Computed values

Formula  Space group  System  Functional  Remark  Result  lab value
silica  P1  bismuth at the silicon position (site 3 of 4), 25% Bi-doped  HSE06@PBE  -  computed largest spacing between adjacent energy levels near the Fermi level 4.153 eV; computed gap between the highest occupied and lowest unoccupied levels 1.441 eV; total magnetization of the cell 1 μ_B; largest local magnetic moment (spin contribution) 0.179 μ_B  undoped SiO2 (phase not stated): band gap = 8.8 eV
trigonal kalsilite (KAlSiO4)  -  -  HSE06@PBE  -  computed largest spacing between adjacent energy levels near the Fermi level 6.359 eV; computed gap between the highest occupied and lowest unoccupied levels 6.359 eV  -
β-MgCl2  P-3m1  under +1% of biaxial strain in the (0001) plane  PBEsol  -  computed largest spacing between adjacent energy levels near the Fermi level 4.867 eV; computed gap between the highest occupied and lowest unoccupied levels 4.867 eV  unstrained MgCl2 (R-3m): band gap = 9.2 eV
C7 Si1  P-42m  boron at the carbon position (site 1 of 3), +0.8% biaxial strain in the (001) plane, 1/28 doping  GFN1-xTB (tight binding)  -  computed largest spacing between adjacent energy levels near the Fermi level 3.735 eV; computed gap between the highest occupied and lowest unoccupied levels 0.000 eV  -
gamma-germanium nitride  Fd-3m  carbon at the nitrogen position, 12.5% C-doped  PBEsol  -  computed largest spacing between adjacent energy levels near the Fermi level 1.262 eV; computed gap between the highest occupied and lowest unoccupied levels 0.000 eV  -
GeSi7C8  R3m  N substituting for C (site 2 of 8), 4.17% N  B3LYP  doubtful: the moment doesn't fit the electron count, so bands are partly filled on this k-mesh  computed largest spacing between adjacent energy levels near the Fermi level 2.479 eV; computed gap between the highest occupied and lowest unoccupied levels 0.000 eV; total magnetization of the cell 0.778 μ_B; largest local magnetic moment (spin contribution) 0.031 μ_B  -
KLiSnN2  P-4m2  In substituting for Sn, 16.7% In  B3LYP  doubtful  computed largest spacing between adjacent energy levels near the Fermi level 0.936 eV  -
ordered Si0.5Ge0.5  Imm2  -1.2% biaxial strain in the (110) plane  HSE06@PBE  -  computed largest spacing between adjacent energy levels near the Fermi level 0.980 eV; computed gap between the highest occupied and lowest unoccupied levels 0.980 eV  Si0.5Ge0.5 (alloy, amorphous): optical gap = 1.45 eV (film, hydrogenated a-Si,Ge:H, about 50 at.% Ge, glow discharge, Tauc plot)
Cd3Hg3SSe5  P3m1  -  HSEsol  -  computed largest spacing between adjacent energy levels near the Fermi level 0.456 eV; computed gap between the highest occupied and lowest unoccupied levels 0.456 eV  -
C6 Si5 Ti1  P3m1  -  PBE  -  computed largest spacing between adjacent energy levels near the Fermi level 1.068 eV; computed gap between the highest occupied and lowest unoccupied levels 1.068 eV  -
Ge3Si3N8  Imm2  -  HSE06  -  computed largest spacing between adjacent energy levels near the Fermi level 3.348 eV; computed gap between the highest occupied and lowest unoccupied levels 3.348 eV  -
CdS  I-4m2  neutral O interstitial, under +2% of biaxial strain in the (001) plane, 32-atom cell  HSE06  -  computed largest spacing between adjacent energy levels near the Fermi level 1.782 eV; computed gap between the highest occupied and lowest unoccupied levels 1.782 eV  undoped CdS (hexagonal, P63mc): band gap = 2.53 eV